First-principles data

[PBEsol+D3(BJ)] KLaO2 (R-3m): mh* (harmonic average over directions) = 1.538 m_e
[GLLB-SC] SbI3 (P63, hexagonal), uniaxially strained by -1.2% along [11-20]: mh* (harmonic average over directions) = 2.642 m_e
[MS2] GaYN2 (R3m) (remark: doubtful): mh* (harmonic average over directions) = 1.614 m_e
[DFT (PBE)] Pb2ZrTiO6 (P4/mmm, tetragonal), 6 GPa: mh* (harmonic average over directions) = 0.451 m_e